Simulation summary

Calculations on a (10-10)-oriented surface of CaCuBi (No. 186) (11.9 Å thick film) with r²SCAN yield an E_vac − E_VBM of 3.82 eV.
With r²SCAN, we obtain for a (11-20)-oriented surface of HgGaSbTe (No. 160) (11.1 Å thick film) an E_vac − E_VBM of 4.96 eV.
With rev-vdW-DF2, we obtain for a sheet of Sn₃O₄ (No. 14) (2 ML) an E_vac − E_VBM of 5.29 eV.
Calculations on a (100)-oriented surface of K2NiF4-type Ca₂SiO₄ (5.3 Å thick film) with LDA yield an E_vac − E_VBM of 3.99 eV.
Calculations on a sheet of Mg₂SeI₂ (No. 166) (2 ML) with optB88-vdW yield an E_vac − E_VBM of 6.23 eV.
Calculations on the (100) surface of InGaAs2 (P-4m2) (6.2 Å film) with AM05 yield an E_vac − E_VBM of 4.78 eV.
Calculations on the (11-20) surface of InGa4NAs4 (R3m) (7.8 Å film) with HISS yield an E_vac − E_VBM of 5.79 eV.
With HSE06, we obtain for a (001)-oriented surface of CoVO₄ (No. 12) (5.9 Å thick film) (remark: doubtful) an E_vac − E_VBM of 7.69 eV.
With rVV10, we obtain for a sheet of CdClI (P21/m) (3 layers) an E_vac − E_VBM of 6.43 eV.
Calculations on the (110) surface of YSO (Cmce) (10.2 Å film) with SCAN+rVV10 yield an E_vac − E_VBM of 4.40 eV.
Calculations on the (110) surface of FeBi2F8 (C2/m) (11.5 Å film) with HISS yield an E_vac − E_VBM of 6.86 eV.
Calculations on a (11-20)-oriented surface of lithium niobate-type MgTiO₃ (5.1 Å thick film) with HSE06 yield an E_vac − E_VBM of 7.68 eV.
With BEEF-vdW, we obtain for a (11-20)-oriented surface of Rb₂KAt₃ (No. 164) (5.2 Å thick film) an E_vac − E_VBM of 5.46 eV.
Calculations on a (010)-oriented surface of BiNbO₄ (No. 15) (5.6 Å thick film) with HSE06 yield an E_vac − E_VBM of 8.54 eV.
With HSEsol, we obtain for a (100)-oriented surface of Ag₅F₄Br (No. 87) (11.7 Å thick film) an E_vac − E_VBM of 6.31 eV.
Calculations on a sheet of Ti₂TeSe₆ (No. 12) (3 ML) with MS-B86bl yield an E_vac − E_VBM of 5.20 eV.